First-principles data

GFN1-xTB (tight binding) gives Sn incorporated on the Ge sublattice (3-fold site) in GeC (germanium carbide) (P-6m2) (1 of 16 replaced) a calculated widest gap near the Fermi level of 1.231 eV and a calculated gap between filled and empty levels of 1.231 eV. hybrid DFT (HSE06) gives neutral As on the Al site in AlB2As3 (P3m1) (54-atom supercell) a calculated widest gap near the Fermi level of 0.562 eV and a calculated gap between filled and empty levels of 0.562 eV. TM predicts that the (110) surface of Fr2TlRhF6 (Fm-3m) (6.5 Å film) has an electron affinity of 2.3 eV. vdW-DF-C09 gives P incorporated on the Se sublattice (site 3 of 3) in TiMo3S5Se3 (P3m1) (1 of 9 replaced) (remark: doubtful: it includes the strain energy of another functional's geometry) a substitution energy of 1.2 eV. EV93 gives Au incorporated on the Pd sublattice in ScPdNi2 (P4/mmm) (1 of 8 replaced) (remark: doubtful) a net spin moment of the cell of 3.295 μB. DFT (PBEsol) predicts that Sc3Ag3Te4Se2 (C2/m) has a bulk modulus of 64 GPa. hybrid DFT (HSE06) predicts that the (100) surface plane of BaMg2AuAg (I4mm) (film 8.9 angstroms in thickness) (remark: doubtful: it includes the strain energy of another functional's geometry) has a surface energy of 0.7 J/m². hybrid DFT (HSE06) predicts that a sheet of CoO8Cl2 (R-3) (2 layers) has a calculated band gap of 4.9 eV.